PdTe₂Se₂ in C2/m, monoclinic by r2SCAN+rVV10 → ⟨V_Bader⟩(Pd) 18.0 Å³, ⟨V_Bader⟩(Te) 29.5 Å³, ⟨V_Bader⟩(Se) 29.4 Å³
Sc₅MgGa₃ in P6₃/mcm, hexagonal by r2SCAN meta-GGA → principal EFG component V_zz at the Mg site -0.66 ×10²¹ V/m², EFG asymmetry parameter η at the Mg site 0.14, absolute value of eQV_zz/h at the magnesium nucleus 3.20 MHz, frequency of the uppermost Mg NQR line 0.956 MHz, principal EFG component V_zz at the Ga site -3.76 ×10²¹ V/m², EFG asymmetry parameter η at the Ga site 0.29
Sc₄RhIr₂Ga in R-3m, rhombohedral by r2SCAN meta-GGA → ρλ along the worst axis 17.5 ×10⁻¹⁶ Ω m²
platinum silicide in P4/nmm, tetragonal by r2SCAN meta-GGA → L* 73, color coordinate a* 1, b* value 3, chroma in the CIE L*a*b* colour space 3